First-principles data

Within r2SCAN, an O atom (neighbours Ga at 1.80 Å (which has 4 O), Ga at 1.84 Å (4 O), Zn at 2.07 Å (4 O)) in amorphous oxide with a metal composition of In:Ga:Zn = 1:1:2 (defect-free, quenched sample 2) (remark: not checked against measurements; a learned potential made the glass) is found to have an initial-state chemical shift of the O 1s binding energy from its mean in the defect-free film of 0.20 eV.
Within optB88-vdW//rev-vdW-DF2, a CH4 adsorbate on γ-phase TiAl(110) with Al termination (remark: the same calculation in rev-vdW-DF2 missed its lab check on binding energies) is found to have a ΔG_ads (harmonic approximation, 200 °C, 10 Pa) of 0.65 eV, a ΔG_ads (harmonic approximation, 300 °C, 10 Pa) of 0.80 eV and a ΔG_ads (harmonic approximation, 400 °C, 10 Pa) of 0.95 eV.
gaseous SiHFBr (name: bromofluorosilyl radical) was studied in ωB97X-D3(BJ), where its charge on the Si atom from Hirshfeld population analysis (HPA) equals 0.34 e, its charge on the H atom from Hirshfeld population analysis (HPA) equals -0.05 e, its charge on the F atom from Hirshfeld population analysis (HPA) equals -0.20 e, its charge on the Br atom from Hirshfeld population analysis (HPA) equals -0.09 e, its integrated spin density on the Si atom (Hirshfeld partitioning) equals 0.72 and its integrated spin density on the H atom (Hirshfeld partitioning) equals 0.09.
Within LDA, wurtzite AlN doped with 16.7% Sc on the cation sites ((0001) film at +2% biaxial strain, one quasi-random Al40Sc8N48 cell) (remark: not checked against measurements) is found to have a stiffened longitudinal acoustic velocity along c of 9.21 km/s.
the gas-phase dissociation IrMe3 → IrMe2 + CH3 was studied in ωB97M-V//ωB97X-D3(BJ) (remark: not checked against measurements), where its bond dissociation energy at 0 K equals 2.60 eV.
Within optB88-vdW//rev-vdW-DF2, MoO2 adsorbed on Mo(110) precovered with 7.1 C per nm² (1.12 nm² cell) (remark: the same calculation in rev-vdW-DF2 missed its lab check on clean surfaces; the surface itself rearranges; the layer rearranges into a higher form than its reference, and a lower one may exist; the layer has a lower arrangement that the search missed; the search may have missed a lower arrangement of the layer; may include a further rebuilding of the surface) is found to have an adsorption energy, with more negative values meaning stronger binding of -7.47 eV.
Within r2SCAN, an In atom (neighbours O at 2.04, 2.10, 2.14, 2.16 and 2.20 Å; nearest metal In at 3.15 Å; 4.57 Å from the defect) at an O vacancy holding two H (charge +1; as H2; the missing O was bonded to 2 In, 1 Ga and 1 Zn; nearest metals Zn at 2.2 Å, Ga at 2.3 Å, In at 2.6 Å, In at 2.6 Å and Ga at 3.2 Å) in low-density a-InGaZnO4 (ρ = 4.75 g/cm³) (remark: not checked against measurements; a learned potential made the glass; this method's Ga and In couplings were 30 to 70% too small in two measured radicals; the isotropic part lacks core polarization; this form is never the stable one in HSE06) is found to have a ¹¹⁵In Fermi contact hyperfine coupling of 39.5 MHz, a ¹¹⁵In hyperfine interaction along the principal axis of weakest coupling of 38.0 MHz, a ¹¹⁵In hyperfine interaction along the principal axis of second-strongest coupling of 38.1 MHz and a ¹¹⁵In hyperfine coupling tensor principal component (largest in magnitude) of 42.3 MHz.
A C interstitial in 4H-SiC (4H polytype, charge 0, spin 1, about Cs symmetry, nucleus: C with 4 Si at 1.86 to 1.89 Å, 2.77 Å from the atom with the most spin, mean of 2 alike) was studied in r²SCAN on HSE06 geometries, where its atomic spin population (Voronoi partitioning) equals 0.032 electrons.
Within optB88-vdW//rev-vdW-DF2, the reaction CH3CC* → CH3C* + C* on Ru(10-11) (remark: the same calculation in rev-vdW-DF2 missed its lab check) is found to have an energy barrier for the surface reaction from the adsorbed initial state of 0.69 eV.
An O vacancy (charge +1; the missing O was bonded to 2 In and 2 Zn; nearest metals In at 1.8 Å, Zn at 2.3 Å, In at 2.6 Å, Zn at 3.2 Å and Zn at 3.3 Å) in amorphous oxide of In and Zn in the atomic ratio 1:3 was studied in HSE06 (remark: not checked against measurements; a learned potential made the glass; it may ionize in a larger cell), where its relative energy E_rel (zero at the mean of the two neighboring charge states, positive for a never-stable form) equals 0.81 eV.
Within r²SCAN + Boltzmann transport with a constant mean free path, nickelphosphide (Ni3P) (r2SCAN structure) (remark: this method missed its lab check; the bands' parts of the mean Hall coefficient nearly cancel, so unequal scattering could change even its sign; so anisotropic that a polycrystal's value can lie far from the mean) is found to have an apparent charge-carrier density from the modulus of the mean Hall constant at 295 K of 5.02 ×10²² cm⁻³ and a Hall mobility per nm of mean free path at 295 K of 0.747 cm²/(V s).
an isolated pair of neutral Ti and Rb atoms (lowest electronic state found) was studied in scalar-relativistic r²SCAN, where its energy of the second-lowest electron configuration found relative to the lowest at r = 2 Å equals 0.58 eV, its energy of the second-lowest electron configuration found relative to the lowest at r = 2.2 Å equals 0.44 eV, its energy of the second-lowest electron configuration found relative to the lowest at r = 2.4 Å equals 0.41 eV, its energy of the second-lowest electron configuration found relative to the lowest at r = 2.6 Å equals 0.28 eV and its energy of the second-lowest electron configuration found relative to the lowest at r = 2.8 Å equals 0.19 eV.